First-principles data

According to DFT-LDA, Ti2Se3Te [P-6m2, no. 187] (uniaxial [0001] strain of -2.4%) has a density of states within about 0.4 eV of the Fermi level of 0.677 states/eV per atom. According to r2SCAN meta-GGA, Zr2MnIr2CuAl2 [P-4m2] (P-4m2 order with 67% unlike pairs) has a density of states within about 0.4 eV of the Fermi level of 0.329 states/eV per atom and an energy relative to the P-4m2 order with 100% unlike pairs of 59.03 meV/atom.